compound & symmetry & system & functional & remark & result \\
\hline
hafnium monosilicide(101) surface & Pnma & outer planes as cut: Si/Hf/Hf/Hf at depths of 0.0/0.1/1.1/1.5 Å, axes: 6.9 × 3.8 × 5.2 Å & optB88-vdW//rev-vdW-DF2 & not checked against measurements & vacuum work function 4.42 eV \\
TiN(111)/orthorhombic Hf$_{0.5}$Zr$_{0.5}$O$_2$/TiN(111) stack with 5.6 additional O atoms per nm² & - & F on O's site (1.3 Å outside the electrode's outer plane that the polarization points away from; nearest its centre are F at 0.0 Å, Zr at 2.2 Å and Ti at 2.3 Å) in a stack & PBEsol on r²SCAN geometries & atoms' shifts narrowly missed their lab check; one small model of the interface; the oxide has a head-to-head domain wall & defect-induced O 1s XPS binding energy shift in the initial-state approximation, averaged over 2 atoms located 3.0 Å from the center of the defect 0.06 eV; defect-induced N 1s XPS binding energy shift in the initial-state approximation, averaged over 2 atoms located 3.0 Å from the center of the defect -0.03 eV; initial-state contribution to the defect-induced O 1s binding-energy shift of an atom 3.1 Å from the defect's center 0.05 eV; initial-state contribution to the defect-induced Zr 3d binding-energy shift of an atom 3.2 Å from the defect's center 0.01 eV \\
a-InGaO (In:Ga = 3:1) & - & Ga atom (bonded to 6 O at 1.92 to 2.25 Å), defect-free, quenched sample 4 & HSE06 on r²SCAN geometries & such values missed their lab check; a learned potential made the glass; the sign means little, as η is near 1 & ⁷¹Ga quadrupole coupling constant (C_Q) -8.3 MHz \\
missing N atom near the SiO$_2$-on-Si$_3$N$_4$ interface & - & 3.1 Å into the amorphous Si3N4 from interface 1, at a site bonded to 3 Si, Fermi level at the VBM of amorphous Si3N4, against N2 molecules & HISS & one site in one model; not converged with the cell's size; not checked against measurements & E$_f$ (q = -3) 15.47 eV; E$_f$ (q = -4) 20.11 eV \\